First-principles data

| crystal | space group | experiment | functional | remark | result |
|---|---|---|---|---|---|
| MnMgO₄ | Cmcm | - | r²SCAN+U | - | site magnetic moment (max.) 0.96 μ_B; μ_0M 0.16 T; absolute DOS spin polarization at E_F 100 %; E(lowest non-FM order) − E(FM) 15 meV per magnetic atom |
| BiBa₄S₂ | Cmcm | - | DFT-r2SCAN | the magnetic order is undecided | site magnetic moment (max.) 0.09 μ_B; μ_0M 0.04 T; absolute DOS spin polarization at E_F 49 % |
| Sc₅O | C2/c | - | DFT-r2SCAN | the magnetic order is undecided | site magnetic moment (max.) 0.08 μ_B; μ_0M 0.08 T; absolute DOS spin polarization at E_F 4 % |
| NiAg₂F₆ | P4₂/mnm | - | DFT-r2SCAN | - | site magnetic moment (max.) 1.19 μ_B; μ_0M 0.00 T; E(lowest non-FM order) − E(FM) -86 meV per magnetic atom |
| Ca₅As₃ | P6₃/mcm | - | r²SCAN+rVV10 | the magnetic order is undecided | site magnetic moment (max.) 0.06 μ_B; μ_0M 0.05 T; absolute DOS spin polarization at E_F 3 % |
| TaCrBa₂O₆ | P6₃/mmc | - | r²SCAN+U | - | site magnetic moment (max.) 2.35 μ_B; μ_0M 0.00 T; E(lowest non-FM order) − E(FM) -57 meV per magnetic atom |
| Mn3Fe2Ge3O12 | Ia-3d | - | r²SCAN+U | - | site magnetic moment (max.) 4.41 μ_B; μ_0M 0.26 T; E(lowest non-FM order) − E(FM) -13 meV per magnetic atom |
| roaldite (tetrairon nitride) | - | ordered moment 3 μB (for Fe, corner site), saturation magnetisation 1.89 T (cubic, 298 K) | DFT-r2SCAN | - | site magnetic moment (max.) 3.12 μ_B; μ_0M 2.33 T; absolute DOS spin polarization at E_F 60 %; E(lowest non-FM order) − E(FM) 272 meV per magnetic atom |
| Cr₃MoHf₂ | R3̄m | - | r²SCAN+rVV10 | - | site magnetic moment (max.) 1.41 μ_B; μ_0M 0.00 T; absolute DOS spin polarization at E_F 0.00 %; E(lowest non-FM order) − E(FM) -7 meV per magnetic atom |
| CaZnFe2Ti4O12 | Immm | - | r²SCAN+U | the magnetic order is undecided | site magnetic moment (max.) 3.42 μ_B; μ_0M 0.45 T; E(lowest non-FM order) − E(FM) 0.0 meV per magnetic atom |
| Sn₂MnO₆ | P4₂/mnm | - | DFT-HSE06 | - | site magnetic moment (max.) 2.65 μ_B; μ_0M 0.35 T; E(lowest non-FM order) − E(FM) 3 meV per magnetic atom |
| In₂TiMg | P4/mmm | - | r²SCAN+rVV10 | - | site magnetic moment (max.) 0.97 μ_B; μ_0M 0.00 T; absolute DOS spin polarization at E_F 0.00 %; E(lowest non-FM order) − E(FM) -20 meV per magnetic atom |